Calculated properties

| compound | space group | theory | reflectance (450 nm) [%] | reflectance (550 nm) [%] | reflectance (633 nm) [%] | reflectance (650 nm) [%] |
|---|---|---|---|---|---|---|
| NbPd9In2 | P4/mmm | r2SCAN | 59 | 67 | 68 | 67 |
| BaSrIrO4 | I4mm | r2SCAN | 15 | 17 | 14 | 13 |
| Ti2Ta2Zn | Fmmm | r2SCAN | 49 | 49 | 51 | 53 |
| MgCu5Zn7 | Imm2 | r2SCAN | 74 | 80 | 80 | 79 |